DFT results

Co4 Ge1 Si1 (P$\bar{6}$m2, #187); r2SCAN+rVV10; calculated E$_{gap}$: 0.0 eV